Calculated properties

Task: estimate the MACE-MPA-0 (machine-learned potential) result for HfZrGe2O8 [I-4].
Answer: bulk modulus 210 GPa

Task: estimate the HSEsol result for CsErSe4 [P4/nbm, no. 125] (remark: not the ground state).
Answer: largest spin moment on one atom 2.996 μB

Q: What does DFT (PBE) give for the (010) surface plane of B3N2P [Cm, no. 8] (4.0 Å film)?
A: The surface energy is 2.03 J/m2.

Task: estimate the revTPSS result for delta-TiH2.
Answer: density of states within about 0.4 eV of the Fermi level 0.466 states/eV per atom